First-principles data

Crystal	Space group	System	Functional	Remark	Result
trigonal ScAl2B3N6	P31m	-	PBEsol	-	total (electronic + ionic) dielectric constant 15.1
tetragonal K2RuCl4Br2	I4/mmm	(100) facet, 10.4 Å thick	r²SCAN+D3(BJ)-ATM	-	calculated energy gap 0.20 eV
YSc2PtGa3Ge2	Amm2	-	PBEsol	without LO-TO splitting	top zone-centre optical mode 247 cm^-1
cubic YRhPdZn	F-43m	(110) facet, 4.5 Å thick	PBEsol	-	specific surface energy 1.12 J/m²